DFT results

Q: What does HSE give for a Zn-for-Si substitution (ZnSi) in 4H-SiC (space group P6₃mc) (4H polytype, charge -1, spin 1/2, on the hexagonal site of Si, about Cs symmetry, nucleus: C with 4 Si at 1.88 to 1.90 Å, 6.32 Å from the atom with the most spin, mean of 2 alike)?
A: The carbon-13 contact hyperfine coupling is 3.84 MHz, the dipolar part of the ¹³C hyperfine interaction, (A∥ − A_iso)/2 is 2.64 MHz, the Voronoi atomic spin population ρ is 0.022 electrons, the s-projected spin magnetization within the atom's PAW sphere is 0.001 electrons and the p-orbital spin population in the atom's PAW sphere is 0.014 electrons.

Task: estimate the HSE result for Cd on a lattice site (CdC) in C (space group Fd-3m) (charge +1, spin 3/2, about Td symmetry, nucleus: C with 4 C at 1.54 to 1.56 Å, 2.55 Å from the atom with the most spin, mean of 12 alike).
Answer: carbon-13 contact hyperfine coupling 2.89 MHz, dipolar part of the ¹³C hyperfine interaction, (A∥ − A_iso)/2 -0.39 MHz, Voronoi atomic spin population ρ 0.014 electrons, s-projected spin magnetization within the atom's PAW sphere 0.001 electrons and p-orbital spin population in the atom's PAW sphere 0.009 electrons